Task: estimate the PET-MAD (a learned potential) result for the Si³⁺–O–Si⁴⁺ hopping path of Si in the +4.0% strained Si(001)/SiO2 interface structure B (across 1, θ(Si–O–Si) = 123°).
Answer: formation energy with the atom's chemical potential taken in crystalline Si 2.55 eV and site energy difference (final site minus initial site) 0.180 eV